Formula  Symmetry  System  Method  Remark  Result
Na2CeSbTe4  P2/m  -  r²SCAN+rVV10  -  mean Bader basin volume (Na) 10.3 Å³; mean Bader basin volume (Ce) 22.7 Å³; mean Bader basin volume (Sb) 25.3 Å³; mean Bader basin volume (Te) 47.6 Å³
Ba₂ZrTiO₆  Fm-3m  Eu(Ba), defect formation energy minimized over growth conditions  r²SCAN with HSE06 band edges  -  formation energy with Fermi level in mid gap 0.45 eV
Ba2Sr2CaTi5O15  Pm  -  r²SCAN  -  hole Frohlich coupling 3.36; hole polaron binding 267 meV
Sr2AlNbO6  Fm-3m  Nb vacancy, in the growth that favours it most  r²SCAN with HSE06 band edges  -  formation energy with Fermi level at valence band top (charge +3) 2.71 eV; formation energy with Fermi level at valence band top (charge +2) 4.10 eV; formation energy with Fermi level at valence band top (charge 0) 6.66 eV; formation energy with Fermi level at valence band top (charge -1) 8.16 eV; formation energy with Fermi level at valence band top (charge -2) 9.96 eV; formation energy with Fermi level at valence band top (charge -3) 11.94 eV
NiPdCuAu  I-4m2  -  r²SCAN+SOC  -  magnetic anisotropy constant 0.023 MJ/m³; magnetic anisotropy energy 0.0080 meV per magnetic atom
tetradymite-type Sb2Te2Se  R-3m  holes  r²SCAN+SOC  The undoped crystal's own electrons and holes change the coefficient by 10 μV/K or more up to 10¹⁸ per cm³ at 300 K, up to 10¹⁹ at 600 K and up to 10²⁰ at 900 K, and the second set's often at heavier doping and lower temperature too. Those values hang on the gap, and on giving electrons and holes the same relaxation time. r2SCAN usually makes a gap too narrow. HSE06 gives these bands a gap of 0.03 eV  Seebeck coefficient at 900 K (doping 1e+18 per cm³) 30 μV/K
Sr2PdPt  P21/m  -  r²SCAN  -  field gradient Vzz (Pt) 18.1 ×10²¹ V/m²; field gradient's asymmetry (Pt) 0.41
ZrV₂Fe₉  R-3m  -  r²SCAN+SOC  -  orbital moments (spins along c, Zr) -0.020 μB; orbital moments (spins along a, Zr) -0.012 μB
non-crystalline Te₀.₄₄Se₀.₃₂Ge₀.₂₄  -  -  r²SCAN with HSE06's shift  a learned potential made the glass; this method failed a lab check: Tauc gap, between like materials  calculated Tauc gap 0.914 eV
a-Zr₀.₃₂Cu₀.₃₁Ta₀.₁₉P₀.₁₈  -  -  r²SCAN  a learned potential made the glass; the density missed its lab check  mean coordination by solid-angle shells 11.617; mean bond length by solid-angle shells 2.863 Å
rhombohedral barium titanate  -  Hᵢ  DD-RSH-CAM  further charges may be stable  emission peak if radiative (hole capture at charge 0) 2.91 eV
Ba₂AuIn₅  Cmcm  197Au Mössbauer spectrum  r²SCAN  -  quadrupole splitting (Au) 3.87 mm/s; field gradient Vzz (Au) 36.3 ×10²¹ V/m²; field gradient's asymmetry (Au) 0.16
Mn₂Ir  Pnma  193Ir Mössbauer spectrum  r²SCAN  -  quadrupole splitting (Ir) 1.13 mm/s; field gradient Vzz (Ir) 7.30 ×10²¹ V/m²; field gradient's asymmetry (Ir) 0.21
Mg₃IrPt₂  Cmmm  193Ir Mössbauer spectrum  r²SCAN  -  quadrupole splitting (Ir) 0.23 mm/s
ordered Bi₂Se₂.₅S₀.₅  C2/m  holes  HSE06+SOC  -  highest power factor over relaxation time (300 K) 18 ×10¹⁰ W/(m K² s); highest power factor over relaxation time (600 K) 31 ×10¹⁰ W/(m K² s)
Z phase (CrNbN)  -  -  r²SCAN+SOC  -  orbital moments (spins along c, Cr) -0.008 μB; orbital moments (spins along a, Cr) -0.003 μB
Ba₆SnNb₄O₁₈  R-3m  Nb(Sn), defect formation energy minimized over growth conditions  r²SCAN with HSE06 band edges  further charges may be stable  formation energy with Fermi level at valence band top (charge +1) -3.23 eV; formation energy with Fermi level at valence band top (charge 0) 0.75 eV
NiMn₃Am₄O₁₂  P-1  -  r²SCAN+U  -  spin polarisation at Fermi level 41 %
Sr₄LaMn₅O₁₅  C2/m  -  r²SCAN+U shifted to the HSE06 gap  -  refractive index at 589 nm 2.29
C2H3KN8O2  P-1  electrons  HSE06+SOC  -  Seebeck coefficient at 300 K (doping 1e+21 per cm³) -75 μV/K
Fe₆Zn₂Al  C2/m  -  r²SCAN+SOC  -  magnetic anisotropy constant 0.071 MJ/m³; magnetic anisotropy energy 0.0082 meV per magnetic atom; magnetic anisotropy field 0.11 T; magnetic hardness parameter 0.19; bound on the energy product 131 kJ/m³
CuNb₁₃O₃₃  C2/m  Ti(Nb), 4i, frac. coords. 0.29 0 0.87, growth conditions minimizing the defect's E_form  r²SCAN with HSE06 band edges  further charges may be stable; By its imaginary polar vibration the perfect crystal would distort at 0 K, and these numbers are for the undistorted form  formation energy with Fermi level in mid gap 0.43 eV
non-crystalline titanium-oxygen (33.3 at.% Ti and 66.7 at.% O)  -  Cᵢ  HSE06  this method missed its lab check; a learned potential made the glass; only 3 of 6 sites gave a value  standard deviation over sites of the vertical level above valence band (charge +1 to +2) 0.08 eV; standard deviation over sites of the vertical level above valence band (charge 0 to +1) 0.34 eV
Fe₂RhAl₄  P2/m  -  r²SCAN+SOC  -  magnetic anisotropy constant 0.12 MJ/m³; magnetic anisotropy energy 0.038 meV per magnetic atom
Rb2MnF5  P4/mmm  -  r²SCAN+SOC  -  orbital moments (spins along a, Mn) -0.003 μB
Pmmn Cu3Sn(001) on P4/nmm PbBrF(001)  -  -  r²SCAN+rVV10 with HSE06 band edges  this method failed a lab check: a barrier's change between two metals on one substrate  electron barrier 0.62 eV
magnesium telluromolybdate  P2₁2₁2  Hᵢ  HSE06  -  transition level above valence band (0/-1) 4.00 eV; transition level below conduction band (0/-1) 0.19 eV
Nb(110)/orthorhombic perovskite-type NaTaO₃(010) interface  -  -  r²SCAN+rVV10  this method failed a lab check: a work of adhesion's change between two substrates  work of separation 1.07 J/m²; work of adhesion (at most twice the metal's surface energy) 1.07 J/m²; contact angle 125 degrees
V₆AuGe  Pm-3  197Au Mössbauer spectrum  r²SCAN  -  quadrupole splitting (Au) 0.51 mm/s; field gradient Vzz (Au) 4.84 ×10²¹ V/m²; field gradient's asymmetry (Au) 0.00
Ta₃Sb(PO₄)₆  R3  -  r²SCAN  -  electron Frohlich coupling 6.67
Cs₂CdFe(CN)₆  Fm-3m  electrons  HSE06+SOC  -  Seebeck coefficient at 600 K (doping 1e+18 per cm³) -514 μV/K; Seebeck coefficient at 600 K (doping 1e+19 per cm³) -318 μV/K; Seebeck coefficient at 600 K (doping 1e+20 per cm³) -140 μV/K; Seebeck coefficient at 600 K (doping 1e+21 per cm³) -92 μV/K
La₃Mo₄O₁₆F  P-1  Nb(Mo), 2i, frac. coords. 0.31 0.09 0.01, growth conditions minimizing the defect's E_form  r²SCAN with HSE06 band edges  further charges may be stable  formation energy with Fermi level in mid gap 1.12 eV